Simulation summary

formula & symmetry & method & average atomic basin volume of vanadium from Bader analysis [Å³] & average atomic basin volume of tungsten from Bader analysis [Å³] & average atomic basin volume of molybdenum from Bader analysis [Å³] \\
\hline
V3WMo & C2/m & DFT-r2SCAN & 11.2 & 19.4 & 17.8 \\